Calculated properties

α-GeTe [R3m], -1.6% biaxial strain in the (10-10) plane by HSE => calculated E_gap 0.6 eV [experimental value: unstrained GeTe (R3m): optical gap 0.5 eV]
GaAl₂BN₄ [I4̄, #82] by PET-OMat-S (machine-learned potential) => B0 216 GPa
ordered Cd₀.₂Hg₀.₈S₀.₂Se₀.₂Te₀.₆ [Cm, #8] by optPBE-vdW => volume 34 Å³ per atom
MgAg₂SnS₄ [I4̄2m, #121] by GGA-PBEsol => harmonic average of the effective mass of holes over crystal directions 0.269 mₑ, Voigt–Reuss–Hill shear modulus 15.00 GPa, modulus of elasticity (Hill average) 41.58 GPa, elastic stiffness coefficient c11 70.80 GPa, elastic stiffness coefficient c12 56.15 GPa